Compound & System & Functional & Remark & Ru-O distance in the transition state (breaking bond) [Å] & Net Bader charge on the adsorbate in the transition state [e] & Zero-point correction to the forward barrier [eV] \\
\hline
the reaction Ru(hfac)(CO)2* → Ru(CO)2* + hfac* on Ru(0001) & hfac: hexafluoroacetylacetonate & rev-vdW-DF2 & the saddle has no imaginary mode on a rigid slab; the barrier may be too low, as DFT didn't follow the whole path & 2.69 & -1.76 & -0.02 \\